Computed values

crystal; symmetry; case; theory; result
K2Be2MnS4; C2/c; transition: Néel; PBE force theorem; "θCW (magnetic force theorem) -1553 K; energy width of the spin-wave dispersion within the force-theorem approach 185 meV; speed of spin waves within the force-theorem approach 75.9 km s⁻¹"
rhombohedral Y2Co3Al; R-3m, #166; -; DFT (r2SCAN); net magnetic moment μ 0.7 μB per atom